r2SCAN+D3(BJ) run on SeS (P1), 33% unlike-species pairs, P1 ordering (remark: doubtful: it includes the strain energy of another functional's geometry) finished: energy per atom referenced to the C2-ordered phase with 100% unlike pairs = -17.25 meV/atom
PBEsol+D3 run on ZnMgAs2O7 (C2/m), 67% unlike-species pairs, C2 ordering (remark: doubtful: it includes the strain energy of another functional's geometry) finished: energy per atom referenced to the C2-ordered phase with 100% unlike pairs = -2.523 meV/atom